DFT results

monoclinic NiSeO$_{4}$·H$_{2}$O [C2/c] / r2SCAN+U / mean electron effective mass: 0.56 electron masses
BeMoF5 [C2/c] / r2SCAN+U / mean electron effective mass: 1.70 electron masses
tetragonal Ba$_{2}$BrO$_{3}$Y [P4/nmm] / DFT-r2SCAN / mean electron effective mass: 0.77 electron masses
triclinic BCoLiO$_{3}$ [P-1] / r2SCAN+U / mean electron effective mass: 17.00 electron masses